Calculated properties

PBEsol run on NaBi2TaO6 (space group R3), neutral Ta-on-Na antisite, 40-atom cell finished: theoretical maximum bandgap in the neighbourhood of the Fermi energy = 1.331 eV, theoretical gap between the highest occupied and lowest unoccupied levels = 0.000 eV
PBEsol run on FeSi2 (space group P4/mmm), As substituting for Fe, 1 in 8 finished: cell parameter a = 2.748 Å, lattice constant c = 5.123 Å, average distance from the dopant site to its 8 nearest neighbors = 2.513 Å, atomic volume change ΔΩ/Ω0 = 5.597 %